Computed values

MoBr4 adsorbed on Mo(110) precovered with 23.2 B per nm², 1.12 nm² cell | rev-vdW-DF2 (remark: this method missed its lab check on clean surfaces; an adsorbed state may be short-lived; it may split as it lands; it binds differently on the clean surface) | change in adsorption energy relative to the clean surface (positive = weaker binding): 5.69 eV
β-Si<sub>3</sub>N<sub>4</sub>(0001) covered with OH (6.0 nm⁻²) and NH (6.0 nm⁻²), recoil ejection of Si(OH) from the surface, COM kick to Si(OH) along the outward normal, 3 Si-N bonds to slab, group's Si at depth 1.31 Å from topmost atom, A<sub>cell</sub> = 1.50 nm², T = 0 K | r²SCAN molecular dynamics (remark: not checked against measurements) | outward translational energy of desorbed Si(OH) (estimated, 22.09 eV recoil): 1.77 eV | outward translational energy of desorbed Si(OH) (estimated, 23.39 eV recoil): 4.46 eV
LaF<sub>3</sub>(0001) slab, reaction La* + TMEDA(g) → La(TMEDA)* (TMEDA = tetramethylethylenediamine) at a top La atom (originally bonded to 9 F), surface unit cell of 1.33 nm² | HSE06-D3(BJ)//r²SCAN+rVV10 (remark: not checked against measurements) | reaction energy of the ligand's uptake: -1.42 eV
diamond cubic Si (space group Fd-3m), F at a substitutional site (F<sub>Si</sub>), charge 0, spin moment 1 μ<sub>B</sub>, F off-site after relaxation, vacancy–interstitial-like geometry, n<sub>def</sub> = 1×10^20 cm^-3 | PBEsol (partly with r²SCAN force constants) + T-matrix and Boltzmann transport (remark: the same calculation in r2SCAN missed its lab check; leaves out scattering by the defect's spin or reorientation; rough, as its spin state depends on the k-points; rough, as an atom is too loosely held to be harmonic) | average phonon-defect relaxation rate 1/τ at 1 THz, force-constant change only: 2.3 ns⁻¹ | average phonon-defect relaxation rate 1/τ at 1.5 THz, force-constant change only: 110 ns⁻¹ | average phonon-defect relaxation rate 1/τ at 2 THz, force-constant change only: 130 ns⁻¹ | average phonon-defect relaxation rate 1/τ at 3 THz, force-constant change only: 160 ns⁻¹ | average phonon-defect relaxation rate 1/τ at 4 THz, force-constant change only: 130 ns⁻¹ | average phonon-defect relaxation rate 1/τ at 6 THz, force-constant change only: 140 ns⁻¹
MoSi<sub>2</sub> (space group I4/mmm), Mo vacancy defect (Vac<sub>Mo</sub>) | PBEsol + dilute-defect thermodynamics (remark: not checked against measurements) | low-temperature effective formation energy at exact stoichiometry: 2.43 eV
(3-aminopropyl)triethoxysilane adsorbed on amorphous HfO2 with 6.7 OH per nm², coverage 0.42 per nm², intact | RPBE-D3//r²SCAN+rVV10 (remark: not checked against measurements; one small patch, and a learned potential made the glass) | adsorption energy, defined as E(adsorbate/surface) − E(surface) − E(free adsorbate): -1.99 eV
Co/Si-terminated CoSi(100) with one Co atom 0.9 Å below the surface replaced by Ti | RPBE on rescaled rev-vdW-DF2 geometries (remark: the same calculation in rev-vdW-DF2 missed its lab check on pure metals) | segregation energy ΔE<sub>seg</sub> referenced to a like site 4.3 Å beneath the surface (negative values favour this site): -1.26 eV
interstitial N at the (011) twin boundary of C54-TiSi<sub>2</sub>, areal solute density 0.88 atoms/nm², lattice parameters ordered a < b < c | r²SCAN + Landauer transport (remark: this method missed its lab check on pure metals' clean boundaries) | excess specific resistance relative to the clean boundary: 0.173 fΩ m² | RA: 0.996 fΩ m² | R̄: 37.9 % | Landauer conductance divided by cross-sectional area: 0.3803 ×10¹⁵ S/m²
the reaction Al(CH2CHCH2)(C2H5)2* → Al(CH2CHCH2)(C2H5)* + C2H5* on Al/Rh-terminated RhAl(110) | harmonic transition-state theory on rev-vdW-DF2 (remark: this method missed its lab check on barriers) | log10 of the forward rate coefficient in s⁻¹ at 200 °C: 11.7 | log10 of the forward rate coefficient in s⁻¹ at 300 °C: 12.1 | log10 of the forward rate coefficient in s⁻¹ at 400 °C: 12.3 | reactive sticking coefficient at 300 °C (log10): 0.0
H⁺ fragment ion production via e⁻ + CH<sub>2</sub>FI → CHFI + H⁺ + 2e⁻ in the gas phase | B2GP-PLYP-D3(BJ)//ωB97X-D3(BJ) (remark: this method's mean absolute error is over its lab check's limit) | 0 K thermochemical limit for the reaction: 17.70 eV
gas-phase dissociation SnMe2(NH2) → SnMe2 + NH2 | CCSD(T)//ωB97X-D3(BJ) (remark: not checked against measurements) | bond dissociation energy D_0: 2.08 eV
a-InGaO (In:Ga = 1:5), In atom (neighbours O at 2.09, 2.11, 2.17, 2.18 and 2.24 Å; nearest metal Ga at 3.10 Å; 2.15 Å from the defect) at an O vacancy (charge +1; the missing O was bonded to 1 In and 2 Ga; nearest metals Ga at 1.8 Å, Ga at 2.0 Å, In at 2.1 Å, Ga at 3.6 Å and Ga at 3.6 Å) | LAK on r²SCAN geometries (remark: a learned potential made the glass; this form is never the stable one in HSE06) | l = 0 component of the spin population in the atom's PAW augmentation sphere: 0.015 electrons | l = 1 projected spin population in the atom's PAW augmentation sphere: 0.014 electrons | local d spin magnetization in the PAW sphere: 0.008 electrons
hydroxylated bixbyite Y<sub>2</sub>O<sub>3</sub> (111) slab, 3.1 bridging OH per nm², 2.1 OH per nm² replaced by Cl, reaction OH(surface) + 1/2 Cl2(g) → Cl(surface) + 1/2 O2(g) + 1/2 H2(g), surface unit cell of 1.94 nm² | r²SCAN+rVV10 (remark: not checked against measurements) | ΔE<sub>r</sub> averaged over coverage from 0 to this value: 0.60 eV
rhombohedral MoS<sub>2</sub>, substitutional Mg on the Mo site (Mg<sub>Mo</sub>) | HSE (remark: a lower state may be missing) | E<sub>ZPL</sub> (hole capture, initial charge -2): 0.72 eV | lattice relaxation energy for hole capture by the -2 charge state: 0.02 eV | PL peak position for radiative hole capture by the -2 charge state: 0.70 eV | full width at half maximum of the emission band at 300 K for hole capture at charge -2: 0.07 eV
diamond (C), Ga at a substitutional site (Ga<sub>C</sub>), N↑ − N↓ equivalent to 1 μB at q = 0 and 0 μB at q = -1 | HSE (remark: the carrier changes its orbital on the way; from an extrapolated curve; such barriers missed their lab check, and real ones can be far lower) | classical activation energy for hole capture at charge -1, from the CC diagram: 0.86 eV
InGaZnO4 (space group P2/m), N on O's site, with its cations ordered, on the O site with 3 In + 1 Zn neighbours at a mean 2.12 Å, net spin 1 μB at charge +4 and 2 μB at charge +3, in a metastable form at charge +3 | HSE (remark: it has rearranged away from the named sites; one charge is never the lowest (negative U); an unsure charge correction; such energies were too low in their lab check) | vertical photoionisation energy for electron release from charge state +3: 1.63 eV | vertical transition energy for radiative hole capture, initial charge state +3: 1.39 eV